DFT results

compound	space group	case	theory	remark	result
NiCl2(10-14) with an extra NiCl2 formula unit	-	reaction Ni* + TMEDA(g) → Ni(TMEDA)* (TMEDA = tetramethylethylenediamine) at the added Ni atom (originally bonded to 4 Cl), surface unit cell of 1.44 nm²	rev-vdW-DF2//r2SCAN+rVV10	not checked against measurements	energy change on ligand uptake -2.62 eV
one Ga atom on free-standing monolayer 1H-WS2 with two neighbouring S vacancies in the upper face	-	at the transition state for passing through	r2SCAN+rVV10	-	sheet distortion energy (E_dist) 5.78 eV
adsorbate-free Rh (111) facet	-	Co atom (bonded to H and 4 C, and to 3 Rh of the surface) of intact adsorbed CoCp2, adsorption density 1.01 nm⁻²	PBEsol ΔSCF on r2SCAN+rVV10 geometries	not checked against measurements; partly dissociated, with a bond stretched by over 18%; includes a rearrangement of the slab; about the mean of a spin-split line; less sure for a transition metal in a compound	core-level Co 2p3/2 binding-energy shift (relative to Co bonded to 7 C in gaseous CoCp(CO)2, after adding the adsorbate-free surface's work function) -3.45 eV
amorphous InZnO_x (In/Zn = 2/1)	-	O atom (of those within 4 Å) whose 1s level changes most at an O vacancy (charge +2)	LAK with a full core hole on r2SCAN geometries	such values missed their lab check; a learned potential made the glass; some sites aren't minima in HSE06; some sites include a lasting rearrangement of the glass	shift of the O K-edge absorption onset relative to the same atom without the defect, mean over the 4 sites bonded to 3 In -0.36 eV; O K-edge XANES onset energy shift with respect to the same atom in the defect-free host, averaged over the 9 sites where the absorber is bonded to 3 In and 1 Zn -0.18 eV; shift of the O K-edge absorption onset relative to the same atom without the defect, mean over the 12 sites bonded to 4 In -0.36 eV; 35-site average of the O K-edge NEXAFS centroid shift with respect to the same atom in the defect-free cell -0.16 eV; defect-induced shift of the O K-edge XAS centroid for the same atom (lowest of 35 sites) -0.75 eV; shift in the centre of gravity of the O K-edge absorption with respect to the same atom in the absence of the defect, maximum across 35 sites 0.41 eV
fluorinated bixbyite Y2O3(111), with 3.1 F per nm²	-	reaction Y* + PMe3(g) → Y(PMe3)* at a top Y atom (originally bonded to 3 O and 3 F), 1.94 nm² cell	rev-vdW-DF2//r2SCAN+rVV10	not checked against measurements; a state may be metastable	energy change on ligand uptake -0.63 eV
amorphous Ga2O3	-	Ga atom (bonded to 5 O; 1.99 Å from the defect) at an O vacancy (charge +2; the missing O was bonded to 3 Ga; nearest metals Ga at 1.4 Å, Ga at 2.0 Å, Ga at 2.3 Å, Ga at 2.7 Å and Ga at 3.3 Å)	HSE06 on r2SCAN geometries	such values missed their lab check; a learned potential made the glass	NQCC C_Q for Ga-71 -16.9 MHz
transition state in the aqueous cleavage of the Sc-O bond of Sc(OH)2(H2O)-OSi(OH)3 (a cluster model of a silicate of Sc) by water	-	3 further explicit waters, in pure water, hydrolysis; at this point: Sc-O breaks	ωB97M-V/SMD//B3LYP-D4	-	Sc-O WBO (bond to leaving group) 0.06; IAO atomic charge at the Sc centre 1.39 e; IAO partial charge of the leaving oxygen atom -0.90 e
Pd3Be	Cmcm	-	DFT-HSE06	not checked against measurements	G/A (ballistic) across (001) 0.550 ×10¹⁵ S/m²; G/A (ballistic) across (100) 0.724 ×10¹⁵ S/m²; G/A (ballistic) across (010) 0.578 ×10¹⁵ S/m²; G/A (ballistic) across (110) 0.700 ×10¹⁵ S/m²; G/A (ballistic) across (101) 0.689 ×10¹⁵ S/m²; G/A (ballistic) across (011) 0.537 ×10¹⁵ S/m²
amorphous InZnO_x (In/Zn = 1/1)	-	10 non-hydroxyl O atoms (those within 4 Å of the defect) at interstitial H (charge +1; as a hydroxyl; nearest metals Zn at 2.3 Å, Zn at 2.3 Å, Zn at 2.6 Å, Zn at 2.9 Å and In at 3.0 Å)	DFT-r2SCAN	not checked against measurements; a learned potential made the glass; without the cell's charged background, about 0.2 eV higher per unit of positive charge	average initial-state O 1s BE shift vs. the same atoms in the defect-free cell 0.07 eV
amorphous La2Si2O7	-	one N2 molecule, at one cell's lowest site, centred 2.28 Å from the nearest atom of the undisturbed glass, closest contact N to O 2.63 Å	rev-vdW-DF2 on r2SCAN+rVV10 geometries	not checked against measurements; a learned potential made the glass; bonds of the glass change	E_sol (vs. free gas, < 0 if bound) 0.32 eV
MgAl2O4 spinel	-	Ir_Mg defect	r2SCAN with HSE06 band edges	-	E_ZPL (electron capture, initial charge +1) 4.05 eV; lattice relaxation energy for electron capture by the +1 charge state 1.22 eV; mean energy of the phonons coupled to electron capture by a center of charge +1 79 meV; lower limit of the Huang-Rhys parameter for electron capture at q = +1 15.5; classical barrier for nonradiative electron capture in the +1 charge state 1.64 eV; 300 K emission peak width (FWHM) for capture of a CBM electron by the +1 charge state 0.76 eV
bare wurtzite ZnO(10-10)	-	ordered monolayer of the thiol C12H23F3S (R-SH → RS* + H*, R = 12,12,12-trifluorododecyl, H* on a surface anion)	optB88-vdW on rev-vdW-DF2 geometries	not checked against measurements; a small difference, which magnifies errors	grafting energy per additional molecule between grafting densities of 2.39 and 2.98 nm⁻² (negative = favourable) -3.7 eV; grafting energy per additional molecule between grafting densities of 2.98 and 3.98 nm⁻² (negative = favourable) -3.1 eV
SiHCl2 adsorbed on Si-terminated C54-TiSi2(111) precovered with 3.9 (Cp) per nm²	-	1.82 nm² cell	rev-vdW-DF2	the layer has a lower arrangement that the search missed	d_min(Si–Ti), adsorbate Si to surface Ti 2.57 angstrom; shortest Si-Si bond length at the adsorbate/surface interface 2.92 angstrom; length of the longest Cl-Si bond within the adsorbed species 2.18 angstrom; intramolecular Si–H bond length of the adsorbed species 1.49 angstrom
Si-terminated bare CoSi2(111) surface (outermost trilayer Si-Co-Si)	-	surface Co atom (bonded to 6 Si, and to O and W of the adsorbate; 0.5 Å below the adsorbate-free surface's top heavy atom) beside reacted WOCl4 (split into Cl2OW (on Co and Si), Cl (on Si) and Cl (on Co and Si)), adsorption density 0.91 nm⁻²	r2SCAN+rVV10	other products may be lower	d_min(Co–Si) 2.32 angstrom; longest Co–Si bond length 2.40 angstrom; distance from surface Co to the bonded O atom of the adsorbate 1.98 angstrom; distance from surface Co to the bonded W atom of the adsorbate 2.58 angstrom
orthorhombic Cu3Al	Pmmn, no. 59	freestanding [001]-oriented nanowire, 0.74 nm in diameter,, lattice setting a < b, 16 atoms per axial period, Al4Cu12, at 300 K, axial current, partitioned by projection on atom-centred spheres	DFT-r2SCAN	-	ballistic conductance projected onto the under-coordinated atoms, normalised to the total 88.0 %
H3PO4-induced splitting of GaCl2(H2O)-SbH2 (GaSb model cluster) at its Ga–Sb bond under aqueous conditions	-	with 3 extra explicit water molecules and 1 M etchant, route where the new group first attaches to the metal	LC-ωPBE-D3(BJ)/SMD//B3LYP-D4	this method missed its lab check; includes the metal's uptake of water; the metal may hold too few waters	reactant-complex free energy at 25 °C, referenced to the free reactants 4.7 kJ/mol; Gibbs energy of the first transition state relative to the separated reactants (Ga-O forms, Ga-O breaks and 2 H transfers, 25 °C) 30.7 kJ/mol; Gibbs free energy at 25 °C of intermediate Int1 (after the metal binds a new ligand other than water, before bond cleavage) referenced to the infinitely separated reactants -20.5 kJ/mol; Gibbs free energy change from the isolated reactants to the second transition state (involving 2 H transfers) at 25 °C 51.1 kJ/mol; relative free energy of the bond-intact second intermediate bearing a new non-aqua ligand on the metal (25 °C, sum of isolated reactants set to zero) 6.0 kJ/mol; Gibbs energy of the third transition state relative to the separated reactants (Ga-O forms and Ga-Sb breaks, 25 °C) 33.7 kJ/mol